Calculated properties

trigonal copper indium aluminum oxide (Cu$_2$InAlO$_4$) in No. 164 by MACE-MPA-0 (machine-learned potential) => elastic constant C44 23.81 GPa